Calculated properties

gas-phase dissociative ionization e⁻ + Sb(SiMe3)Cl2 → SbCl2 + SiMe3⁺ + 2 e⁻ | r2SCAN-D4//ωB97X-D3(BJ) (remark: not checked against measurements) | thermochemical threshold at 0 K 8.67 eV
the gas-phase ion-pair formation e⁻ + ScH(NEtMe)2 → ScH(NEtMe)⁻ (rearranged) + NEtMe⁺ (rearranged) + e⁻ | B2GP-PLYP-D3(BJ)//ωB97X-D3(BJ) (remark: not checked against measurements) | thermochemical threshold at 0 K 8.49 eV
gas-phase dissociative ionization e⁻ + SeH(NHtBu) → Se(NHtBu) + H⁺ + 2 e⁻ | PBE0-D3(BJ)//ωB97X-D3(BJ) (remark: not checked against measurements) | thermochemical threshold at 0 K 16.26 eV
gas-phase dissociative ionization e⁻ + InBr3(OMe2) → InBr3⁺ + Me2O + 2 e⁻ | CCSD(T)//ωB97X-D3(BJ) (remark: not checked against measurements) | thermochemical threshold at 0 K 11.28 eV
gas-phase dissociative ionization e⁻ + MnCp(CO)2(PH3) → MnCp(CO)2 + PH3⁺ + 2 e⁻ | PBE0-D3(BJ)//ωB97X-D3(BJ) (remark: not checked against measurements; the double hybrid and the other functionals disagree; a ground state's spin is unsure) | thermochemical threshold at 0 K 11.18 eV
gas-phase dissociative ionization e⁻ + Hf(GeH3)(NMe2)3 → Hf(NMe2)3⁺ + GeH3 + 2 e⁻ | r2SCAN-D4//ωB97X-D3(BJ) (remark: not checked against measurements) | thermochemical threshold at 0 K 8.28 eV
gas-phase dissociative ionization e⁻ + MgCp(CF3) → Mg(CF3) + Cp⁺ + 2 e⁻ | B2GP-PLYP-D3(BJ)//ωB97X-D3(BJ) (remark: not checked against measurements) | thermochemical threshold at 0 K 11.83 eV
the gas-phase dissociative ionization e⁻ + MgCp2(OH2) → MgCp(OH2) + Cp⁺ + 2 e⁻ | r2SCAN-D4//ωB97X-D3(BJ) (remark: not checked against measurements) | thermochemical threshold at 0 K 11.43 eV
the gas-phase dissociative electron attachment e⁻ + Co(NH2)(iPr-amd) → Co(iPr-amd) + NH2⁻, iPr-amd: N,N'-diisopropylacetamidinato | r2SCAN-D4//ωB97X-D3(BJ) (remark: not checked against measurements) | thermochemical threshold at 0 K 3.08 eV
the gas-phase dissociative electron attachment e⁻ + GaMe3(OMe2) → GaMe2(OMe2) + CH3⁻ | CCSD(T)//ωB97X-D3(BJ) (remark: not checked against measurements) | thermochemical threshold at 0 K 3.32 eV
gas-phase dissociative electron ionization of YCl₃(thf) with loss of Cl⁺, leaving neutral YCl₂(thf) and 2 outgoing electrons, thf: tetrahydrofuran | B2GP-PLYP-D3(BJ)//ωB97X-D3(BJ) (remark: not checked against measurements) | thermochemical threshold at 0 K 18.59 eV
gas-phase dissociative ionization e⁻ + SbMe2Ph → SbMePh + CH3⁺ + 2 e⁻ | r2SCAN-D4//ωB97X-D3(BJ) (remark: not checked against measurements) | thermochemical threshold at 0 K 12.37 eV
gas-phase dissociative ionization e⁻ + LaCl2(NHtBu) → LaCl(NHtBu)⁺ + Cl + 2 e⁻ | r2SCAN-D4//ωB97X-D3(BJ) (remark: not checked against measurements) | thermochemical threshold at 0 K 10.37 eV
gas-phase dissociative electron attachment e⁻ + Pt(CO)2(NCMe) → Pt(CO)(NCMe)⁻ (rearranged) + CO, NCMe: acetonitrile | B2GP-PLYP-D3(BJ)//ωB97X-D3(BJ) (remark: not checked against measurements) | thermochemical threshold at 0 K 0.22 eV
gas-phase dissociative electron attachment e⁻ + NiH(dmamp) → Ni(dmamp) + H⁻, dmamp: 1-dimethylamino-2-methyl-2-propoxo | PBE0-D3(BJ)//ωB97X-D3(BJ) (remark: not checked against measurements) | thermochemical threshold at 0 K 2.22 eV
the gas-phase dissociative electron attachment e⁻ + Hf(NMe2)3(OAc) → Hf(NMe2)3⁻ + OAc | PBE0-D3(BJ)//ωB97X-D3(BJ) (remark: not checked against measurements) | thermochemical threshold at 0 K 5.50 eV
fragmentation of the vapor-phase pyridine complex SbCl₃(C5H5N) on electron capture into Cl⁻ and SbCl₂(C5H5N), py: pyridine | ωB97M-V//ωB97X-D3(BJ) (remark: not checked against measurements) | thermochemical threshold at 0 K -0.13 eV
the gas-phase dissociative ionization e⁻ + NiH(dmamp) → Ni(dmamp) + H⁺ + 2 e⁻, dmamp: 1-dimethylamino-2-methyl-2-propoxo | PBE0-D3(BJ)//ωB97X-D3(BJ) (remark: not checked against measurements) | thermochemical threshold at 0 K 16.44 eV
gas-phase dissociative ionization e⁻ + Se(NH2)(NEt2) → Se(NH2) + NEt2⁺ (rearranged) + 2 e⁻ | PBE0-D3(BJ)//ωB97X-D3(BJ) (remark: not checked against measurements) | thermochemical threshold at 0 K 7.00 eV
gas-phase dissociative ionization e⁻ + ZnCpCl → ZnCl⁺ + Cp + 2 e⁻ | CCSD(T)//ωB97X-D3(BJ) (remark: not checked against measurements) | thermochemical threshold at 0 K 12.11 eV
gas-phase dissociative electron attachment e⁻ + Hf(NMe2)3(SMe) → Hf(NMe2)2(SMe) + NMe2⁻ | ωB97M-V//ωB97X-D3(BJ) (remark: not checked against measurements) | thermochemical threshold at 0 K 3.77 eV
gas-phase ion-pair formation e⁻ + MgCpPh → MgPh⁺ + Cp⁻ + e⁻ | r2SCAN-D4//ωB97X-D3(BJ) (remark: not checked against measurements) | thermochemical threshold at 0 K 8.44 eV
the gas-phase dissociative ionization e⁻ + VEt3(OH) → VEt3⁺ (rearranged) + OH + 2 e⁻ | B2GP-PLYP-D3(BJ)//ωB97X-D3(BJ) (remark: not checked against measurements; spin-contaminated) | thermochemical threshold at 0 K 10.64 eV
gas-phase dissociative ionization e⁻ + Te(NHMe)(NEtMe) → Te(NHMe) + NEtMe⁺ (rearranged) + 2 e⁻ | r2SCAN-D4//ωB97X-D3(BJ) (remark: not checked against measurements) | thermochemical threshold at 0 K 6.89 eV